r²SCAN predicts that TiRu6Si5 (space group Cmmm) has an E$_{f}$ of -0.74 eV atom⁻¹.